Computed values

At the r²SCAN+rVV10, averaged at 300 K level, Pb2Cd(PO4)2 (C2/c) shows an average hole effective mass of 3.84 m0.
At the r²SCAN+D4 level, 1T-GeI₂ shows a D_calc of 4.99 g/cm3 and an E_hull (compound itself excluded from the hull) of -27 meV/atom.
At the HSE06+D3 level, TlInSe2 (I4/mcm) shows a magnetic moment of 0.00 μB/atom.
At the G₀W₀@r²SCAN level, cubic KZnF₃ shows a lowest direct QP gap from one-shot GW starting from r2SCAN of 10.37 eV and an energy difference between the lowest direct and fundamental quasiparticle gaps (G₀W₀, r²SCAN starting point) of 1.96 eV.